amorphous SiO2 with 4.1 OH per nm², carrying the product of O-H* + MoCp2H2 → O-MoH(C5H5)2* + H2, H2 adsorbed, 1.45 nm² cell by transition-state theory on ωB97M-V//r2SCAN+rVV10 (remark: not checked against measurements; one patch of a glass that a learned potential made; the precursor's own reaction is doubtful; the slab has a lower form) => kB T² d ln k_des/dT for molecular desorption at 250 °C 0.05 eV, log10(k_des/s⁻¹) for molecular desorption at 150 °C 12.5, log10(k_des/s⁻¹) for molecular desorption at 250 °C 12.6, log10(k_des/s⁻¹) for molecular desorption at 350 °C 12.7, log10(k_des/s⁻¹) for molecular desorption at 450 °C 12.7